Q: What does harmonic transition-state theory on RPBE//rev-vdW-DF2 give for the elementary step SiH(CH3)3* → Si(CH3)3* + H* on CH3-covered Ir(111) with 7.8 preadsorbed CH3 per nm² (cell cross-section 1.03 nm^2) (remark: the barrier may be too high, as the path starts above the reactants' lowest state; the layer rearranges into a higher form than its reference, and a lower one may exist; may be too fast, as any rise to the separated fragments isn't counted; the reactant is unbound in this method, so this means little)?
A: The 200 °C forward rate constant, log10(k/s⁻¹) is -22.2, the 300 °C forward rate constant, log10(k/s⁻¹) is -16.7 and the 400 °C forward rate constant, log10(k/s⁻¹) is -12.8.

Task: estimate the harmonic transition-state theory on RPBE//rev-vdW-DF2 result for the reaction Ru(cymene)(tmm)* → Ru(CH2C(CH)CH2)(cymene)* + H* on Ru(0001) precovered with 7.5 O per nm² (1.59 nm² cell, cymene: p-cymene, tmm: trimethylenemethane) (remark: may be too fast, as any rise to the separated fragments isn't counted; the reactant is unbound in this method, so this means little).
Answer: 200 °C forward rate constant, log10(k/s⁻¹) 5.7, 300 °C forward rate constant, log10(k/s⁻¹) 7.0 and 400 °C forward rate constant, log10(k/s⁻¹) 7.9

Task: estimate the harmonic transition-state theory on r2SCAN+rVV10//rev-vdW-DF2 result for the reaction RhCl(PF3)2* + B* → Rh(PF3)2* + BCl* on the Rh(100) surface (remark: the same calculation in rev-vdW-DF2 missed its lab check on barriers; a bond is so stretched that an adsorbate may be little more than its pieces; the barrier may be far too high, as the path may not begin at the reactant's lowest pose).
Answer: base-10 logarithm of the per-site forward rate constant in s⁻¹ at 200 °C and unit coverages 0.2, base-10 logarithm of the per-site forward rate constant in s⁻¹ at 300 °C and unit coverages 2.3 and base-10 logarithm of the per-site forward rate constant in s⁻¹ at 400 °C and unit coverages 3.9